Computed values

When CaIn$_{6}$Bi [Cmmm] is calculated with r²SCAN, the reflectivity at 450 nm is 78 %, the reflectivity at 550 nm is 82 %, the reflectivity at 633 nm is 82 % and the reflectivity at 650 nm is 82 %.

We ran r²SCAN on Sr$_{2}$Cu$_{3}$ [Cmcm] and found that its reflectivity at 450 nm is 48 %, its reflectivity at 550 nm is 57 %, its reflectivity at 633 nm is 57 % and its reflectivity at 650 nm is 57 %.

When YMnFe$_{4}$ [F$\bar{4}$3m] is calculated with r²SCAN, the reflectivity at 450 nm is 56 %, the reflectivity at 550 nm is 59 %, the reflectivity at 633 nm is 60 % and the reflectivity at 650 nm is 60 %.

We ran r²SCAN on HfNiGa$_{2}$ [I4mm] and found that its reflectivity at 450 nm is 52 %, its reflectivity at 550 nm is 52 %, its reflectivity at 633 nm is 52 % and its reflectivity at 650 nm is 53 %.

We ran r²SCAN on La1 Ni2 Sb2 Sr1 [P-3m1] and found that its reflectivity at 450 nm is 31 %, its reflectivity at 550 nm is 31 %, its reflectivity at 633 nm is 48 % and its reflectivity at 650 nm is 48 %.

We ran r²SCAN on LaY$_{2}$Au$_{6}$ [Immm] and found that its reflectivity at 450 nm is 43 %, its reflectivity at 550 nm is 43 %, its reflectivity at 633 nm is 54 % and its reflectivity at 650 nm is 55 %.

When Hf$_{2}$As$_{2}$TeS [Imm2] is calculated with r²SCAN, the reflectivity at 450 nm is 41 %, the reflectivity at 550 nm is 41 %, the reflectivity at 633 nm is 42 % and the reflectivity at 650 nm is 42 %.

When ZrTi2Ni9 [R-3m] is calculated with r²SCAN, the reflectivity at 450 nm is 66 %, the reflectivity at 550 nm is 66 %, the reflectivity at 633 nm is 62 % and the reflectivity at 650 nm is 62 %.

When ZrNi$_{4}$Rh [F$\bar{4}$3m] is calculated with r²SCAN, the reflectivity at 450 nm is 55 %, the reflectivity at 550 nm is 62 %, the reflectivity at 633 nm is 59 % and the reflectivity at 650 nm is 60 %.

We ran r²SCAN on ScMg$_{2}$Pt [F$\bar{4}$3m] and found that its reflectivity at 450 nm is 41 %, its reflectivity at 550 nm is 45 %, its reflectivity at 633 nm is 37 % and its reflectivity at 650 nm is 39 %.

We ran r²SCAN on LaCu$_{8}$Zn$_{4}$ [I4/mmm] and found that its reflectivity at 450 nm is 57 %, its reflectivity at 550 nm is 64 %, its reflectivity at 633 nm is 74 % and its reflectivity at 650 nm is 75 %.

We ran r²SCAN on YMg2As2 [P-3m1] and found that its reflectivity at 450 nm is 36 %, its reflectivity at 550 nm is 24 %, its reflectivity at 633 nm is 20 % and its reflectivity at 650 nm is 19 %.

When HfP2 [Pnma] is calculated with r²SCAN, the reflectivity at 450 nm is 50 %, the reflectivity at 550 nm is 47 %, the reflectivity at 633 nm is 47 % and the reflectivity at 650 nm is 48 %.

We ran r²SCAN on Pt$_{2}$Si$_{3}$ [P6$_{3}$/mmc] and found that its reflectivity at 450 nm is 41 %, its reflectivity at 550 nm is 42 %, its reflectivity at 633 nm is 46 % and its reflectivity at 650 nm is 47 %.

We ran r²SCAN on Cu$_{5}$ZnGe [Cmmm] and found that its reflectivity at 450 nm is 53 %, its reflectivity at 550 nm is 66 %, its reflectivity at 633 nm is 77 % and its reflectivity at 650 nm is 78 %.

When Sc3ZnAl3Si2 [P-62m] is calculated with r²SCAN, the reflectivity at 450 nm is 52 %, the reflectivity at 550 nm is 59 %, the reflectivity at 633 nm is 52 % and the reflectivity at 650 nm is 53 %.